DFT results

Calculations on the (100) facet of Ba1 Ga2 Mg1 Zn1 in I-4m2, tetragonal (4.5 Å film) with DFT (PBEsol) yield a work function of 2.81 eV.

Calculations on the (11-20) surface of SrPdSb in P63/mmc (11.2 Å film) with DFT (PBEsol) yield a work function of 4.03 eV.

Calculations on a (100) slab of Hf1 Nb1 Pd1 (about 8 Å thick (on the ordered crystal's own axes), with Ag for the outermost Pd) with HSE06 hybrid DFT yield a work function of 3.57 eV.

With r2SCAN meta-GGA, we obtain for the (11-20) facet of Ag1 Ga1 Sc1 in P63/mmc, hexagonal (4.4 Å film) a work function of 4.07 eV.

With DFT (PBEsol), we obtain for the (101) surface of La4YIn5 in P4/mmm (11.2 Å film) a work function of 3.31 eV.

With DFT (PBEsol), we obtain for the (100) facet of Ca1 Ge2 Rh2 in I4/mmm, tetragonal (6.2 Å film) a work function of 4.26 eV.

With HSE06 hybrid DFT, we obtain for the (10-10) facet of Ga1 Ni2 Sc4 Zn1 in R-3m, rhombohedral (3.9 Å film) a work function of 3.31 eV.

Calculations on the (001) facet of Al2 Co1 Y1 in Cmcm, orthorhombic (7.0 Å film) with WC yield a work function of 3.77 eV.

With LAK, we obtain for As substituting for Se (3-fold site) in a sheet of Bi2Sb2Se3Te3 (1 in 6) (remark: doubtful) a work function of 5.28 eV.

With DFT-LDA, we obtain for a (100) slab of Cu1 Ga1 Ir1 Zn1 (about 10 Å thick, with Au for the outermost Cu) a work function of 4.80 eV.

With r2SCAN meta-GGA, we obtain for the (010) facet of B1 Ir1 in Pnma, orthorhombic (7.6 Å film) a work function of 5.00 eV.

With HSE06 hybrid DFT, we obtain for a (110) film of Ir2Co (about 9 Å thick ({100} on the underlying cubic axes), with Fe for the outermost Co) (remark: doubtful) a work function of 5.11 eV.

With DFT-LDA, we obtain for the (110) facet of Cu1 Hf1 Pd1 in I4mm, tetragonal (9.5 Å film) a work function of 4.54 eV.

With r2SCAN meta-GGA, we obtain for a (001) slab of Mg1 Rh1 Zn1 (about 14 Å thick (on the ordered crystal's own axes)) a work function of 3.84 eV.

Calculations on the (110) facet of Hf2 Ni1 Zr1 in P4/mmm, tetragonal (8.9 Å film) with HSE12 yield a work function of 3.63 eV.

With DFT (PBEsol), we obtain for the (10-11) surface of KRuO3 in R-3m (4.5 Å film) a work function of 2.92 eV.

With r2SCAN+SOC, we obtain for the (001) facet of ordered Ba0.75Sr0.25 in Cmcm, orthorhombic (3.4 Å film) (remark: doubtful) a work function of 2.18 eV.

With r2SCAN meta-GGA, we obtain for the (100) facet of Pd1 Sr2 in I4/mcm, tetragonal (11.1 Å film) a work function of 2.36 eV.

With HSE06 hybrid DFT, we obtain for a (110) slab of Co1 Pd1 Ti1 Zr1 (about 8 Å thick (on the ordered crystal's own axes)) a work function of 3.84 eV.

With HSE06 hybrid DFT, we obtain for the (001) facet of Co4 Sn6 Y1 in I-42m, tetragonal (4.6 Å film) a work function of 4.57 eV.

With DFT (PBEsol), we obtain for the (100) facet of Ag2 Ga1 S4 Sr1 in I-42m, tetragonal (13.5 Å film) a work function of 5.96 eV.

With HSE06 hybrid DFT, we obtain for the (010) facet of Mg1 Pb2 Se4 Sn1 in C2/m, monoclinic (6.3 Å film) (remark: doubtful: the run may have ended in a false, metastable or unconverged electronic or spin state) a work function of 4.26 eV.

Calculations on the (110) facet of Ge1 Nb8 in Fmmm, orthorhombic (8.3 Å film) with r2SCAN meta-GGA yield a work function of 3.82 eV.

Calculations on the (10-10) facet of As1 Hf1 Rh1 in P-62m, hexagonal (11.4 Å film) with r2SCAN+D3(BJ)-ATM yield a work function of 3.76 eV.